{"compound": "InGaZnO4", "space_group": "P2/m", "system": "Al on Ga's site next to a vacancy of Zn, with its cations ordered, net spin 1 μB at charge +1 and 0 μB at charge 0", "method": "r²SCAN", "remark": "one charge is never the lowest (negative U); the spin is unsure; such values missed their lab check", "effective mode energy in charge state +1, one-dimensional +1/0 configuration coordinate [meV]": 23, "Franck–Condon relaxation energy in charge state 0 after a vertical transition from charge state +1 [eV]": 1.28, "Huang–Rhys factor S for relaxation in charge state 0 from the geometry of charge state +1": 42, "effective mode energy in charge state 0, one-dimensional +1/0 configuration coordinate [meV]": 27}
{"compound": "α-quartz GeO2", "space_group": "P3121", "system": "vacancy of Ge, net spin 1 μB at charge -1 and 0 μB at charge -2, in a metastable form at charge -1", "method": "r²SCAN", "remark": "one charge is never the lowest (negative U); one vibration describes it poorly; such values missed their lab check", "effective mode energy in charge state -1, one-dimensional -1/-2 configuration coordinate [meV]": 21, "Huang–Rhys factor S for relaxation in charge state -2 from the geometry of charge state -1": 34, "effective mode energy in charge state -2, one-dimensional -1/-2 configuration coordinate [meV]": 44}
{"compound": "zinc-blende GaAs", "space_group": "F-43m", "system": "S on As's site next to a vacancy of Ga, net spin 2 μB at charge 0 and 1 μB at charge -1", "method": "DD-r2SCAN", "remark": "the spin is unsure; such values missed their lab check", "effective mode energy in charge state 0, one-dimensional 0/-1 configuration coordinate [meV]": 11, "Franck–Condon relaxation energy in charge state -1 after a vertical transition from charge state 0 [eV]": 0.16, "Huang–Rhys factor S for relaxation in charge state -1 from the geometry of charge state 0": 13, "effective mode energy in charge state -1, one-dimensional 0/-1 configuration coordinate [meV]": 12, "spectral width of the emission at T = 0 K (e⁻ capture, initial q = 0) [eV]": 0.11}
{"compound": "alpha-Al2O3", "space_group": "R-3c", "system": "Tc on Al's site, net spin 1 μB at charge +3 and 2 μB at charge +2", "method": "r²SCAN", "remark": "one charge would lose its carrier to a band; such values missed their lab check", "effective mode energy in charge state +3, one-dimensional +3/+2 configuration coordinate [meV]": 65, "Franck–Condon relaxation energy in charge state +2 after a vertical transition from charge state +3 [eV]": 0.94, "Huang–Rhys factor S for relaxation in charge state +2 from the geometry of charge state +3": 12, "effective mode energy in charge state +2, one-dimensional +3/+2 configuration coordinate [meV]": 68, "spectral width of the emission at T = 0 K (e⁻ capture, initial q = +3) [eV]": 0.67}
{"compound": "Si", "system": "F–O complex (F_i–O_i), spin magnetic moments of 1 and 0 μB in charge states 0 and -1, respectively, metastable in charge state 0", "method": "r²SCAN", "remark": "one charge is never the lowest (negative U); such values missed their lab check", "effective mode energy in charge state 0, one-dimensional 0/-1 configuration coordinate [meV]": 24, "Franck–Condon relaxation energy in charge state -1 after a vertical transition from charge state 0 [eV]": 0.36, "Huang–Rhys factor S for relaxation in charge state -1 from the geometry of charge state 0": 9.9, "effective mode energy in charge state -1, one-dimensional 0/-1 configuration coordinate [meV]": 37, "spectral width of the emission at T = 0 K (e⁻ capture, initial q = 0) [eV]": 0.25}
{"compound": "monoclinic ZrO2", "space_group": "P21/c", "system": "Ba on Zr's site, net spin 0 μB at charge 0 and 1 μB at charge -1", "method": "r²SCAN", "remark": "one charge is never the lowest (negative U); such values missed their lab check", "effective mode energy in charge state 0, one-dimensional 0/-1 configuration coordinate [meV]": 43, "effective mode energy in charge state -1, one-dimensional 0/-1 configuration coordinate [meV]": 28}
{"compound": "beta-Si3N4", "system": "vacancy–H complex (V_N–H_i), 3-fold Si-coordinated N site, mean distance 1.73 Å, total magnetic moment 1 μB for q = +1 and 0 μB for q = 0, metastable configuration for q = +1", "method": "HSE", "remark": "one charge is never the lowest (negative U); such values missed their lab check", "effective mode energy in charge state +1, one-dimensional +1/0 configuration coordinate [meV]": 34, "Franck–Condon relaxation energy in charge state 0 after a vertical transition from charge state +1 [eV]": 1.72, "Huang–Rhys factor S for relaxation in charge state 0 from the geometry of charge state +1": 34, "effective mode energy in charge state 0, one-dimensional +1/0 configuration coordinate [meV]": 47, "spectral width of the emission at T = 0 K (e⁻ capture, initial q = +1) [eV]": 0.67}
{"compound": "GaN", "system": "As–B complex (As_N–B_Ga), total magnetization (μB): 0 for q = +2, 1 for q = +1", "method": "r²SCAN", "remark": "one charge would lose its carrier to a band; such values missed their lab check", "effective mode energy in charge state +2, one-dimensional +2/+1 configuration coordinate [meV]": 27, "Franck–Condon relaxation energy in charge state +1 after a vertical transition from charge state +2 [eV]": 1.85, "Huang–Rhys factor S for relaxation in charge state +1 from the geometry of charge state +2": 44, "effective mode energy in charge state +1, one-dimensional +2/+1 configuration coordinate [meV]": 40, "spectral width of the emission at T = 0 K (e⁻ capture, initial q = +2) [eV]": 0.50}